With r²SCAN, we obtain for an intermetallic CaPdIn2(001) slab (space group Cmcm, #63) (15.5 Å film) a specific surface energy of 1.13 J m-2.
Calculations on a substitutional Zn impurity at the Ge site in CaPtGeSi2 (space group I4mm, #107) (1 in 9) with HSE06 yield a substitutional energy of 0.46 eV.
With HSE06, we obtain for the (100) surface of CoSn2 (space group I4/mcm) (6.3 Å film) an electron work function of 4.31 eV.
Calculations on the (100) facet of potassium lithium sulfide KLiS (space group P4/nmm, #129) (17.1 Å film) with BLYP yield a calculated E_g of 2.49 eV.